First-principles data

Q: What does transition-state theory on HSE06-D3(BJ)//r2SCAN+rVV10 give for the reaction Ru(EtCp)* + H2 → RuH(EtCp)* + H* (with that H on an atom that held the fragment) on β-Si3N4(0001) with 6.0 OH and 6.0 NH per nm², carrying the product of O-H* + Ru(EtCp)2 → O-Ru(EtCp)* + EtCpH (A = 1.50 nm², P = 10 Pa) (remark: not checked against measurements; includes a rearrangement of the surface; the slab has a lower form)?
A: The Arrhenius activation energy E_a with the adsorbed state as initial state, T = 250 °C is 0.96 eV, the log10 of the rate constant from the adsorbed state in s⁻¹ at 250 °C is 3.4 and the lg(r_f / s⁻¹) per site, reverse reaction excluded, T = 250 °C is -2.8.

Task: estimate the DD-r2SCAN result for interstitial N in monoclinic HfO2 in P21/c (net spin 0 μB at charge +1 and 1 μB at charge 0, in a metastable form at charge 0) (remark: depends on the cell's size; the host also self-traps holes; such values missed their lab check).
Answer: emission linewidth at 0 K for hole capture by the 0 charge state 0.55 eV

Q: What does CCSD(T)//ωB97X-D3(BJ) give for gaseous LaOCl (name: chlorooxolanthanum) (remark: not checked against measurements)?
A: The vertical ionisation energy (VIE) is 9.31 eV, the adiabatic IP is 9.15 eV, the electron affinity (vertical) is 0.99 eV, the EA (adiabatic) is 1.00 eV and the vertical electron detachment energy of the anion is 1.10 eV.

Task: estimate the RPBE//r2SCAN+rVV10 result for the etch step (*Ge)(*GeCl)(*Si)SiCl + H(g) → (*Ge)(*Si)SiHCl + *GeCl• (H• breaking the Si-Ge dimer bond, from the Si side) on Cl-terminated Si₀.₅Ge₀.₅(100)-(2×1) surface with one Cl per dimer atom (simulation cell with a 1.22 nm² cross-section parallel to the surface) (remark: not checked against measurements; one random arrangement of the alloy).
Answer: reaction energy from the separated reactants to the product -1.02 eV and energy of reaction at the most stable site found, referenced to the separated reactants -1.27 eV

Q: What does HSE06 give for InZr₂C MAX phase (after r2SCAN structural relaxation)?
A: The a-axis ρ₀λ figure of merit in the constant-mean-free-path approximation is 16.1 ×10⁻¹⁶ Ω m², the ρ₀λ product along c (constant mean free path approximation) is 75.4 ×10⁻¹⁶ Ω m² and the ρλ (constant λ, from direction-averaged σ) is 21.9 ×10⁻¹⁶ Ω m².

Q: What does LAK on r2SCAN geometries give for an O atom (neighbours In at 2.19 Å (which has 4 O), In at 2.20 Å (5 O), In at 2.21 Å (6 O), In at 2.24 Å (5 O); 2.76 Å from the defect) at an O vacancy (charge 0; the missing O was bonded to 2 In and 1 Ga; nearest metals Ga at 1.7 Å, In at 1.9 Å, In at 2.0 Å, Ga at 3.7 Å and In at 3.7 Å) in amorphous ternary oxide containing indium and gallium in a mole ratio of 1 to 1 (remark: such values missed their lab check; a learned potential made the glass; the structure isn't a minimum in HSE06)?
A: The NQCC C_Q for ¹⁷O is 1.60 MHz and the quadrupolar asymmetry parameter η_Q is 0.33.

Task: estimate the rev-vdW-DF2//r2SCAN+rVV10 result for the reaction O(surface) + 2 HF(g) → 2 F(surface) + H2O(g) on initially unmodified, bare monoclinic ZrO₂(1̄11) in which 10.5 O per square nanometre have each given way to 2 F (simulation cell with a 1.33 nm² cross-section parallel to the surface) (remark: not checked against measurements; a rebuilt layer, which a real surface needn't reach).
Answer: avg. reaction energy, zero to current coverage -1.46 eV and interval-averaged reaction energy (coverage from 6.8/nm² to the current coverage) -1.11 eV

Task: estimate the one-shot HSE06 on r2SCAN+rVV10 orbitals and geometries result for a free-standing (100) film of 2 cation layers cut from brookite (Pbca) TiO2 (indexed on a 9.2 × 5.4 × 5.1 Å cell, bare) (remark: not checked against measurements; these methods wrongly put other TiO2 phases below rutile).
Answer: bulk energy difference ΔE (parent crystal minus P42/mnm rutile) -42.7 meV per cation